DFT results

With r2SCAN, we obtain for interstitial hydrogen in cubic gallium monophosphide (q = +1, C3v) a d(H–P) at the defect (64-atom host supercell, 1 k-point) of 1.417 Å and a total spin moment m_spin of 0 μ_B.